Calculations on an unsupported ($\bar{1}$01) nanosheet comprising 8 cationic layers of m-Hf$_{0.5}$Zr$_{0.5}$O$_{2}$ (P21/c) (hafnium and zirconium occupying alternate planes, 1 H$_{2}$O added to each face of the 35 Å² cell) with PBEsol on r2SCAN+rVV10 geometries (remark: the same calculation in r2SCAN+rVV10 missed its lab check) yield a surface energy (mean of both faces, relative to the crystal and free H2O at 0 K) of 0.66 J/m² and an energy change from the bare film (per H2O taken up, negative if favorable) of -1.621 eV.
With PBEsol on r2SCAN+rVV10 geometries, we obtain for an unsupported 8-cation-layer (101) slab cleaved from ferroelectric o-HfO$_{2}$ (Pca21) (polar direction c, strained -1.5% along both in-plane directions, compensating ions added per 35 Å² cell: 1 OH⁻ on the positive side, 1 H⁺ on the negative side) (remark: not checked against measurements) a surface energy (mean of both faces, relative to the equally strained crystal and free H2O at 0 K) of 1.19 J/m², an energy relative to the bulk monoclinic (P21/c) phase without strain and free H2O at 0 K of 408.5 meV per cation and an energy of the equally strained crystal that it was cut from relative to the bulk monoclinic (P21/c) phase without strain of 79.7 meV per cation.
Calculations on a (102)-oriented Ni$_{2}$Si surface (Pnma) (outer planes as cut: Ni/Ni/Ni2/Ni2 at depths of 0.0/0.5/0.9/1.2 Å, axes: 5.0 × 3.7 × 7.0 Å) with RPBE//rev-vdW-DF2 (remark: not checked against measurements) yield a surface energy (at mid-range chemical potentials) of 2.53 J/m².
With r2SCAN+rVV10 on rescaled PBEsol geometries, we obtain for the (775) surface of Ir (Fm-3m) (unreconstructed, vicinal to (111)) (remark: not checked against measurements) a surface energy of 3.10 J/m².
With one-shot HSE06 on r2SCAN+rVV10 orbitals and geometries, we obtain for an unsupported ($\bar{1}$01) nanosheet comprising 16 cationic layers of m-ZrO$_{2}$ (P21/c) (bare surfaces) (remark: not checked against measurements) a surface energy (mean of both faces) of 1.36 J/m² and an energy relative to the bulk monoclinic (P21/c) phase of 188.2 meV per cation.
Calculations on an unsupported (112) thin film of I41/amd anatase TiO$_{2}$ with a thickness of 6 metal-atom layers (with 1 × (2 N in place of 3 O) per side per cell, in-plane cell area 29 Å²) with PBEsol on r2SCAN+rVV10 geometries (remark: not checked against measurements) yield a surface energy (mean of both faces, relative to the crystal and free NH3 and H2O at 0 K) of 3.44 J/m², an energy change from the bare film (per 3 O replaced by 2 N, taking up NH3 and giving off H2O, negative if favorable) of 4.653 eV and a magnitude of the difference between its faces' vacuum levels of 0.00 eV.
Calculations on a (103)-oriented ZrAl$_{3}$ surface (I4/mmm) (outer planes as cut: Al/Zr/Al/Al at depths of 0.0/0.5/0.8/1.2 Å, axes: 4.0 × 4.0 × 17.3 Å) with RPBE//rev-vdW-DF2 (remark: not checked against measurements) yield a surface energy (at mid-range chemical potentials) of 1.74 J/m².
Calculations on a (112)-oriented WSi$_{2}$ surface (I4/mmm) (outer planes as cut: Si/W/Si/Si at depths of 0.0/0.7/1.3/2.0 Å, axes: 3.2 × 3.2 × 7.9 Å) with rev-vdW-DF2 (remark: not checked against measurements) yield a surface energy of 2.59 J/m².